Simulation summary

Calculations on tetragonal CaCu2Ge2 in I4/mmm, tetragonal with r²SCAN yield a plasma energy of 6.0 eV, a root mean square Fermi speed of 0.90 ×10⁶ m/s, a coupling weighted logarithmic mean phonon energy of 15 meV, a coupling weighted root mean square phonon energy of 18 meV, a lambda times mean square phonon energy of 100 meV² and a phonon energy below which half of lambda lies of 16 meV.

With r2SCAN+U, we obtain for orthorhombic Fe3MnO5 in Cmcm, orthorhombic a nearest neighbours (Fe–O) of 1.96 Å and a nearest neighbours (Mn–O) of 2.13 Å.

With r2SCAN + spin-orbit coupling, we obtain for conduction-band electrons in bulk Janus 3R-molybdenum sulfide selenide (remark: The undoped crystal's own electrons and holes change the coefficient by 10 μV/K or more up to 10¹⁸ per cm³ at 900 K, and the second set's often at heavier doping and lower temperature too. Those values hang on the gap, and on giving electrons and holes the same relaxation time. r2SCAN usually makes a gap too narrow. HSE06 gives these bands a gap of 1.34 eV) a Seebeck coefficient at 600 K (doping 1e+18 per cm³) of -728 μV/K, a Seebeck coefficient at 600 K (doping 1e+19 per cm³) of -530 μV/K, a Seebeck coefficient at 600 K (doping 1e+20 per cm³) of -335 μV/K and a Seebeck coefficient at 600 K (doping 1e+21 per cm³) of -156 μV/K.

With r²SCAN, we obtain for monoclinic potassium lanthanum tetraphosphate in P2_1, monoclinic a vibrational free energy (50 K) of 93 meV/atom, a vibrational free energy (100 K) of 91 meV/atom, a vibrational free energy (200 K) of 82 meV/atom, a vibrational free energy (298 K) of 66 meV/atom, a vibrational free energy (600 K) of -13 meV/atom and a vibrational free energy (1000 K) of -168 meV/atom.

With r²SCAN, we obtain for monoclinic potassium tetratitanate in C2/m, monoclinic (temp. 300 K) a lattice thermal conductivity within one 100 nm grain (a) of 0.98 W/(m K), a lattice thermal conductivity within one 100 nm grain (b) of 3.9 W/(m K) and a lattice thermal conductivity within one 100 nm grain (c) of 2.0 W/(m K).

Calculations on holes in Zr2Pt2AlSb in I-42d with HSE06 + spin-orbit coupling yield a Seebeck coefficient at 900 K (doping 1e+18 per cm³) of 716 μV/K, a Seebeck coefficient at 900 K (doping 1e+19 per cm³) of 545 μV/K, a Seebeck coefficient at 900 K (doping 1e+20 per cm³) of 348 μV/K and a Seebeck coefficient at 900 K (doping 1e+21 per cm³) of 161 μV/K.

With r2SCAN + spin-orbit coupling, we obtain for conduction-band electrons in h-magnesia in P6_3/mmc, hexagonal a Seebeck coefficient at 600 K (doping 1e+18 per cm³) of -458 μV/K, a Seebeck coefficient at 600 K (doping 1e+19 per cm³) of -264 μV/K and a Seebeck coefficient at 600 K (doping 1e+20 per cm³) of -100 μV/K.

With r²SCAN, we obtain for perovskite copper(II) selenite in Pnma, orthorhombic a rms displacement along one axis at 298 K (Cu) of 0.089 Å, a rms displacement along one axis at 298 K (Se) of 0.076 Å and a rms displacement along one axis at 298 K (O) of 0.094 Å.